{"formula": "bixbyite lanthanum(III) oxide", "case": "Al substituting for La, on the 24d site with 6 O neighbours at a mean 2.45 Å", "xc": "DD-RSH-CAM", "remark": "the carriers may be the host's own; r2SCAN misplaces the host's 4f levels; a charge may not be stable; the host's gap may be too wide", "transition level above valence band (+2/0) [eV]": 2.35, "transition level below conduction band (+2/0) [eV]": 3.87}
{"formula": "monoclinic hafnium dioxide", "sg": "P21/c", "case": "In-Nb pair (In_{Hf}–Nb_{Hf}), net spin 1 μB at charge +1 and 0 μB at charge 0", "xc": "HISS", "remark": "the host itself traps this carrier about as well; this method missed its lab check", "transition level above valence band (+1/0) [eV]": 0.93, "transition level below conduction band (+1/0) [eV]": 5.65}
{"formula": "atomic titanium adsorbed on suspended monolayer 2H-WS2 subjected to 2% equibiaxial tension", "xc": "dielectric-dependent range-separated hybrid r2SCAN", "remark": "such values missed their lab check", "transition level above valence band (+2/+1) [eV]": 0.35, "transition level below conduction band (+2/+1) [eV]": 2.07, "transition level relative to the vacuum level (+2/+1) [eV]": -5.97, "transition level above valence band (+1/0) [eV]": 1.06, "transition level below conduction band (+1/0) [eV]": 1.36, "transition level relative to the vacuum level (+1/0) [eV]": -5.26}
{"formula": "4H-silicon carbide", "case": "Mg-C pair (Mg_{Si}–C_{i}), on the quasi-cubic site of Si, net spin 0 μB at charge +2 and 1 μB at charge +1, in a metastable form at charge +2", "xc": "r2SCAN", "remark": "it has rearranged away from the named sites; the same atoms are lower as another defect; this method missed its lab check", "transition level above valence band (+2/+1) [eV]": 0.04, "transition level below conduction band (+2/+1) [eV]": 2.57}
{"formula": "zircon-type hafnium orthosilicate", "case": "Au substituting for Si", "xc": "r2SCAN with HSE06 band edges", "remark": "spin-orbit coupling matters here, and is left out; less sure for a partly filled d or f shell; the host's gap may be too narrow", "transition level above valence band (-2/-3) [eV]": 4.30, "transition level below conduction band (-2/-3) [eV]": 2.95}
{"formula": "β-Ga2O3", "sg": "C2/m", "case": "K on Ga's site, on the Ga site with 6 O neighbours at a mean 2.00 Å, net spin 1 μB at charge +1 and 0 μB at charge 0", "xc": "DD-r2SCAN", "remark": "the same atoms are lower as another defect", "transition level above valence band (+1/0) [eV]": 1.86, "transition level below conduction band (+1/0) [eV]": 3.68}
{"formula": "single Al atom adsorbed on the Se side of free-standing 2H Janus WSSe monolayer", "xc": "rev-vdW-DF2", "remark": "such values missed their lab check", "transition level above valence band (+1/0) [eV]": 1.11, "transition level below conduction band (+1/0) [eV]": 0.63, "transition level relative to the vacuum level (+1/0) [eV]": -4.53, "transition level above valence band (0/-1) [eV]": 1.93, "transition level below conduction band (0/-1) [eV]": -0.19, "transition level relative to the vacuum level (0/-1) [eV]": -3.71}
{"formula": "Bi3SbTe6", "sg": "R-3m", "case": "Si on Te's site, an ordered alloy, on the 6c site with 3 Bi neighbours at a mean 3.07 Å", "xc": "HSE06", "remark": "spin-orbit coupling matters here, and is left out; this method missed its lab check", "transition level above valence band (0/-2) [eV]": 0.36, "transition level below conduction band (0/-2) [eV]": 0.36}
{"formula": "monoclinic Al7BN8", "sg": "Cm", "case": "Re substituting for B, an ordered alloy", "xc": "r2SCAN with HSE06 band edges", "remark": "spin-orbit coupling matters here, and is left out; less sure for a partly filled d or f shell; an unsure finite-size correction; the host's gap may be too narrow", "transition level above valence band (+3/+2) [eV]": 0.55, "transition level below conduction band (+3/+2) [eV]": 4.53}
{"formula": "YAG (Y3Al5O12)", "sg": "Ia-3d", "case": "Br on O's site", "xc": "G0W0@r2SCAN + r2SCAN relaxation energies", "remark": "the host's gap may be too narrow; the carriers probably lie mostly on the host's atoms; not converged with the cell's size; not checked against measurements", "transition level above valence band (+2/+1) [eV]": 0.79}
{"formula": "rhombohedral lanthanum aluminum oxide", "sg": "R-3c", "case": "W substituting for La", "xc": "DD-RSH-CAM", "remark": "spin-orbit coupling matters here, and is left out; less sure for a partly filled d or f shell; r2SCAN misplaces the host's 4f levels; the host's gap may be too wide", "transition level above valence band (-1/-2) [eV]": 6.00, "transition level below conduction band (-1/-2) [eV]": 0.42}
{"formula": "cubic ordered In0.25Al0.75P", "sg": "P-43m", "case": "Ni substituting for Al, an ordered alloy", "xc": "HSE06", "remark": "less sure for a partly filled d or f shell; the host's gap may be too narrow; this method missed its lab check", "transition level above valence band (0/-1) [eV]": 0.59, "transition level below conduction band (0/-1) [eV]": 1.81, "transition level above valence band (-1/-2) [eV]": 2.07, "transition level below conduction band (-1/-2) [eV]": 0.33}